First-principles data

r2SCAN gives Pt_Ti substitutional defect in amorphous TiSi (mean over sites) (remark: not checked against measurements; a learned potential made the glass; some hops differ from the host atom's; sites were chosen for an easy hop of the host's atom) an impurity–vacancy binding energy with a neighboring V_Ti (positive values mean attraction) of 0.09 eV and a vacancy-hop activation energy relative to Ti self-diffusion (migration barrier difference minus binding energy) of -0.36 eV.

PBEsol on r2SCAN geometries gives Sb_Ti substitutional defect in amorphous Ru50Ti50 (mean over sites) (remark: not checked against measurements; a learned potential made the glass; only 1 site gave a value; sites were chosen for an easy hop of the host's atom) an impurity–vacancy binding energy with a neighboring V_Ti (positive values mean attraction) of 0.33 eV and a migration energy for exchange with a neighbouring Ti vacancy of 0.74 eV.